First-principles data

formula & symmetry & case & functional & remark & highest power factor over relaxation time (300 K) [×10¹⁰ W/(m K² s)] & highest power factor over relaxation time (600 K) [×10¹⁰ W/(m K² s)] & highest power factor over relaxation time (900 K) [×10¹⁰ W/(m K² s)] \\
\hline
Ag2HgGeTe4 & I-4 & holes & r²SCAN with spin–orbit coupling & The undoped crystal's own electrons and holes change the coefficient by 10 μV/K or more up to 10¹⁹ per cm³ at 300 K, up to 10¹⁹ at 600 K and up to 10²⁰ at 900 K, and the second set's often at heavier doping and lower temperature too. Those values, of which some even have their sign reversed, hang on the gap, and on giving electrons and holes the same relaxation time. r2SCAN usually makes a gap too narrow. HSE06 gives these bands a gap of 0.33 eV & 4.7 & 16 & 31 \\
tetragonal yttrium orthoniobate & - & holes in the valence band & HSE06 with spin–orbit coupling & - & 24 & 38 & 40 \\